First-principles data

OFR2 run on As1 Sc1 Y1 (P4/nmm) finished: theoretical band gap = 0.00 eV
hybrid DFT (HSE06) run on Co1 Fe6(0001) (R-3m), film 17.0 angstroms in thickness finished: theoretical band gap = 0.00 eV
SCAN+rVV10 run on Mo1 Ti4(101) (I4/m), film 8.7 angstroms in thickness finished: theoretical band gap = 0.00 eV
BLYP+D3 run on Al3 Cu4 Ga1 Se2 Te6 (P1) (remark: doubtful: the gap is so narrow that the bands may be crossed or inverted) finished: theoretical band gap = 0.05 eV